Calculated properties

With r2SCAN+rVV10, we obtain for YH2Cl (P21/m, No. 11) a mean atomic volume of 14.4 Å³ per atom. With r²SCAN, we obtain for NdMg2Pt3In3 (Amm2, No. 38) a mean atomic volume of 20.8 Å³ per atom. With r2SCAN+rVV10, we obtain for CoSeBr (Pmmn) a mean atomic volume of 20.9 Å³ per atom. Calculations on RbF3 (R-3m, No. 166) with r²SCAN yield a mean atomic volume of 16.5 Å³ per atom.